At the HSE06 level, gallium on the hafnium site near the interface of a-HfO₂ on a-In₃GaZn₂O₈ (0.7 Å into the amorphous HfO2 from interface 2, at a site bonded to 8 O) (remark: one site in one model; this method missed its lab check; includes rebonding) shows an E − EV of amorphous In₃GaZn₂O₈ for the vertical 0 → -1 transition of 2.82 eV, a structural relaxation energy after vertical charging, q = 0 to q = -1 of 1.74 eV, an E − EV of amorphous In₃GaZn₂O₈ for the vertical -1 → 0 transition of 0.20 eV, a structural relaxation energy after vertical charging, q = -1 to q = 0 of 0.88 eV and a configuration-coordinate difference ΔQ between the 0 and -1 charge states of 6.6 amu^½ Å.